First-principles data

Q: What does r2SCAN give for an O atom (bonded to 2 Ga and 1 Zn; 3.95 Å from the defect) at an O vacancy holding two H (charge +2; as one H on metal and a hydroxyl; the missing O was bonded to 1 Ga and 3 Zn; nearest metals Ga at 1.8 Å, Zn at 2.1 Å, Zn at 2.3 Å, Zn at 2.8 Å and Zn at 3.3 Å) in amorphous In-Ga-Zn oxide (In:Ga:Zn = 1:3:6) (remark: not checked against measurements; a learned potential made the glass; the structure isn't a minimum in HSE06; without the cell's charged background, about 0.2 eV higher per unit of positive charge; with the core hole its sign may differ)?
A: The O 1s BE shift (initial state only) vs. mean O BE of the defect-free film is -0.28 eV and the O 1s BE shift (initial state only, same atom, defective minus pristine) is -0.01 eV.